- pristine TiN(100), reaction Ru(tmm)(CO)3 → Ru(tmm)(CO)2* + CO* (Ru(tmm)(CO)3 = tricarbonyl(trimethylenemethane)ruthenium) at a full inhibitor layer of benzaldehyde (bound by benzaldehyde → benzaldehyde*; 2.2 per nm²), less one molecule per cell,, supercell area of 1.78 nm²: optB88-vdW//r²SCAN+rVV10 (remark: not checked against measurements; a higher saddle may lie on the way; from a constrained structure, not a true saddle) transition-state energy relative to the separated reactants -0.26 eV, barrier height measured from the adsorbed state 0.79 eV, ΔETS = ETS(with inhibitor) − ETS(without inhibitor), best site on each surface 0.31 eV
- clean Cu(111) surface, tricarbonyl(trimethylenemethane)ruthenium adsorbed on a full inhibitor layer of octylphosphonic acid (bound by OctPO3H2 → PC8H18O3* + ½ H2; 5.4 per nm²), less one molecule per cell,, 1.48 nm² supercell, gas pressure 10 Pa: transition-state theory on optB88-vdW//r²SCAN+rVV10 (remark: not checked against measurements; the reference layer relaxed to a lower form; with estimated vibrations) log10 of the equilibrium site occupancy (fraction of sites) by the intact molecule at 250 °C, neglecting reactions -9.4
- W(110) surface covered by half a monolayer of oxygen on triply coordinated sites in a (2×1) pattern, reaction Hf(NMe2)4 → Hf(NMe2)3* + NMe2* (Hf(NMe2)4 = tetrakis(dimethylamido)hafnium) at a full inhibitor layer of butanethiol (bound by BuSH → C4H9S* + ½ H2; 5.3 per nm²), 1.70 nm² supercell, gas pressure 10 Pa: transition-state theory on rev-vdW-DF2//r²SCAN+rVV10 (remark: not checked against measurements; from a constrained structure, not a true saddle; with estimated vibrations) log k (base 10, k in s⁻¹) for the surface reaction from the adsorbed state at 250 °C -55.6
- uncovered Ru(10-10) vs. NH2/NH-terminated amorphous Si3N4 (4.3 and 4.3 per nm² respectively), initial uptake of MoF6 with no inhibitor, p_precursor = 10 Pa: transition-state theory on optB88-vdW//r²SCAN+rVV10 (no better than guessing on published processes) (remark: r2SCAN+rVV10 missed its lab check on sticking probabilities; first steps on ideal surfaces, not a film's selectivity; one patch of a glass that a learned potential made; the slab has a lower form; this approach missed its lab check on selectivity; uptake on Ru(10-10) may be too high) log10 of the uptake selectivity for Ru(10-10) over Si3N4 (ratio of rates) at 250 °C 0.5, log10 of the uptake selectivity for Ru(10-10) over Si3N4 (ratio of rates) at 400 °C 1.8
- amorphous HfO2 with 6.7 OH per nm², reaction C8H18O3P* + H2O → OctPO3H2 + OH* at a full inhibitor layer of octylphosphonic acid (bound by OctPO3H2 + OH* → PC8H17O3* + H* + H2O; 5.0 per nm²), 1.19 nm² cell, gas at 10 Pa: transition-state theory on optB88-vdW//r²SCAN+rVV10 (remark: r2SCAN+rVV10 missed its lab check on layers' densities and losses; a higher saddle may lie on the way; an unconfirmed saddle; one patch of a glass that a learned potential made; other bonds change too; the loss may only thin the layer; the top comes before the co-reactant splits; with estimated vibrations) log10 of the site-normalized net reaction rate in s⁻¹ at 150 °C, with competing channels neglected -13.1, log10 of the site-normalized net reaction rate in s⁻¹ at 250 °C, with competing channels neglected -8.7, log10 of the site-normalized net reaction rate in s⁻¹ at 350 °C, with competing channels neglected -5.8, log10 of the site-normalized net reaction rate in s⁻¹ at 450 °C, with competing channels neglected -3.7
- methylated amorphous SiO2 (a model of SiOCH), with 2.8 Si-CH3 and 1.4 OH per nm², reaction O-H* + Cu(dmap)2 → O-Cu(dmap)* + Hdmap (Cu(dmap)2 = bis(1-dimethylamino-2-propoxo)copper), 1.45 nm² cell, gas at 10 Pa: transition-state theory on rev-vdW-DF2//r²SCAN+rVV10 (remark: not checked against measurements; one patch of a glass that a learned potential made; the slab may have a lower form) −kB d ln k_des/d(1/T) of the gaseous product at 250 °C 0.82 eV, log10(k_des/s⁻¹) of the gaseous product at 250 °C 11.4
- amorphous Al2O3 with 7.2 OH per nm², reaction GaCl3 → GaCl2* + Cl* at a full inhibitor layer of aniline (bound by aniline + OH* → C6H6N* + H2O; 4.5 per nm²), less one molecule per cell,, 1.11 nm² cell: r²SCAN+rVV10 (remark: one patch of a glass that a learned potential made; the slab has a lower form) Bader charge of the reacting O atom at the transition state -1.50 e, Bader charge of the reacting Al atom at the transition state 2.59 e, Bader charge of the reacting Ga atom at the transition state 1.73 e, Bader charge of the reacting Cl atom at the transition state -0.71 e
- bare C54-phase TiSi2(001), reaction C4H7O* + H2O → butanal + OH* at a full inhibitor layer of butanal (bound by butanal → C4H7O* + H*; 3.8 per nm²), supercell area of 1.57 nm²: rev-vdW-DF2//r²SCAN+rVV10 (remark: r2SCAN+rVV10 missed its lab check on layers' densities and losses; the slab has a lower form) reaction energy from the separated reactants to the adsorbed products -0.94 eV, reaction energy including product desorption, relative to the separated reactants 0.33 eV, ΔE_des (gaseous product) 1.28 eV
- clean Ru(0001) surface, tricarbonyl(trimethylenemethane)ruthenium adsorbed on a full inhibitor layer of phenol (bound by phenol → C6H5O* + ½ H2; 2.5 per nm²), supercell area of 1.57 nm²: r²SCAN+rVV10 nearest-neighbour distance from the molecule's H to inhibitor O 2.30 Å, height of the precursor's Ru relative to the undisturbed layer's topmost non-H atom 3.8 Å, sum of the Bader net atomic charges over the adsorbed molecule -0.01 e
- a-InGaZnO4 with a surface OH coverage of 6.9 per nm², reaction O-H* + HfCp(NMe2)3 → O-Hf(C5H5)(NMe2)2* + HNMe2 (HfCp(NMe2)3 = (cyclopentadienyl)tris(dimethylamido)hafnium), 1.16 nm² supercell, gas pressure 10 Pa: transition-state theory on HSE06-D3(BJ)//r²SCAN+rVV10 (remark: r2SCAN+rVV10 missed its lab check on sticking probabilities; a lower path may exist; one patch of a glass that a learned potential made; the slab has a lower form; with estimated vibrations) log k (base 10, k in s⁻¹) for the surface reaction from the adsorbed state at 250 °C 3.3
- amorphous Si3N4 with 4.3 NH2 and 4.3 NH per 100 Å² of surface, reaction N-H* + Ni(dmap)2 → N-Ni(dmap)* + Hdmap (Ni(dmap)2 = bis(1-dimethylamino-2-propoxo)nickel), supercell area of 2.33 nm²: ωB97M-V//r²SCAN+rVV10 (remark: not checked against measurements; a structure isn't fully relaxed; its edge-sharing tetrahedra may be unusually reactive; one patch of a glass that a learned potential made; the slab has a lower form) reaction energy from the separated reactants to the adsorbed products -0.30 eV
- bare Rh(111), bis(ethylcyclopentadienyl)ruthenium adsorbed on a full inhibitor layer of (dimethylamino)trimethylsilane (bound by SiMe3(NMe2) → SiC5H14N* + ½ H2; 2.0 per nm²), 0.99 nm² cell: rev-vdW-DF2//r²SCAN+rVV10 (remark: not checked against measurements; crowded by its periodic images; its electronic state is in doubt; r2SCAN+rVV10's magnetism here may be an artefact) adsorption energy of the intact molecule, negative when bound -0.96 eV